NbFeSb (space group P63mc); HSE06 (remark: doubtful: it includes the strain energy of another functional's geometry); formation energy: 0.22 eV/atom
NbMo3Se7Te (space group P3m1), -1% biaxial strain in the (0001) plane; r²SCAN+D3(BJ); volume: 21.0 Å³/atom
Pt6GaGe (space group I-42m); HSE06; volume: 15.0 Å³/atom
Cs2O8IBr (space group I-4m2); HSE06; calculated lowest direct bandgap: 4.833 eV
YbFCl (space group P4/nmm), at 12 GPa; WC; calculated lowest direct bandgap: 0.322 eV
BaSrPt (space group P4/nmm); PBEsol; average DOS within approximately ±0.2 eV of the Fermi level: 0.621 states/eV per atom; C11: 42.58 GPa; C12: 18.55 GPa; C13: 29.74 GPa; C33: 57.37 GPa; C44: -6.45 GPa
Mg5BeNiSe8 (space group Immm); HSE06 (remark: doubtful); average electron effective mass: 0.40 mₑ
TaZn7 (space group Fm-3m); LDA; volume: 14.0 Å³/atom
La4Al2O (space group I4/mmm); PBEsol; average DOS within approximately ±0.2 eV of the Fermi level: 0.960 states/eV per atom
BaSrCo4O8 (space group P-31m); r2SCAN (remark: not the ground state); crystallographic density D_x: 4.779 g/cm^3; mean nearest-neighbour (NN) spacing: 1.967 angstrom; cell length a: 5.391 angstrom; unit-cell edge length c: 8.127 angstrom; mean distance d_avg of the 4 nearest atoms from the Co site: 1.848 angstrom
Sr2Cu2SnGe3 (space group Amm2); PBEsol; bulk modulus B_0: 64 GPa
SrPb2Te2Se (space group Immm); PBEsol; calculated lowest direct bandgap: 1.141 eV
C10H24Cu2N4O8 (space group P-1), at 2 GPa; SCAN+rVV10 (remark: not the ground state); total magnetic moment per atom: 0.04 μB per atom
TiW2Mn (space group P4/nmm); PBEsol+DMFT; long-time d-shell moment in the paramagnet (maximum over sites): 0.171 μ_B; maximum instantaneous local moment of a d shell: 1.909 μ_B; quasiparticle mass renormalization: 1.145
TaCo4Si5 (space group P4/mmm); PBEsol; lowest zone-centre optic mode frequency (negative when imaginary): 68.76 cm⁻¹
PuCl3 (plutonium(III) chloride), 2D slab; PET-OMat-S (machine-learned potential); lowest zone-centre optic mode frequency (negative when imaginary): 43.24 cm⁻¹